Calculated properties

- monoclinic Ag2Ga2STe3 in C2, No. 5, under 1.5 GPa pressure: HISS+SOC calculated band gap Eg 1.77 eV
- trigonal Y2HfN3 in P-3m1, No. 164: DFT (r2SCAN) mass per unit volume 8.215 g/cm3, mean nearest-neighbour distance 2.337 Å, unit-cell edge length a 3.346 Å, unit-cell parameter c 8.306 Å, average distance from the N site to its 6 nearest neighbors 2.379 Å
- cubic BaSr3Pd in Pm-3m, No. 221: SCAN+rVV10 V/N 45.6 Å3/atom
- Ga2AlN2As in P3m1, at 4 GPa: SG4 average DOS within approximately ±0.4 eV of the Fermi level 0.161 states/eV per atom